| Crystal | Symmetry | Functional | Bulk modulus [GPa] |
|---|---|---|---|
| Ba2Sr4Y3W6N18 | #12 | DFT-r2SCAN | 152 |
| SrO2 | #33 | DFT-r2SCAN | 70 |
| Ta3Au2C2 | #166 | DFT-r2SCAN | 220 |
| Ac4Co3WO12 | #14 | r2SCAN+U | 125 |
| RbBaZrNbO6 | F-43m | DFT-r2SCAN | 158 |
| GaAl3Te4 | #156 | r2SCAN+rVV10 | 26 |
| Zr4Nb4Si8Sb4Se3S | P4mm | DFT-PBEsol | 135 |
| Ba2Ga | #62 | r2SCAN+rVV10 | 16 |
| Zn2Mo3O8 | #186 | r2SCAN+U+rVV10 | 197 |
| CsTh2As2P | #156 | r2SCAN+rVV10 | 53 |
| Ca11CdO12 | #123 | DFT-r2SCAN | 119 |
| NbAlSb | P4/nmm | DFT-r2SCAN | 120 |
| LuAlO3 | #161 | DFT-r2SCAN | 168 |
| Ba6Ge2O | #14 | DFT-r2SCAN | 23 |
| Cu2CdGeTe2Se2 | #5 | r2SCAN+rVV10 | 60 |
| Sc6Ti6Ta4C15 | #229 | DFT-r2SCAN | 232 |